formula; symmetry; functional; net moment [μB per atom]
AgCuF3; Pnma; r²SCAN; 0.00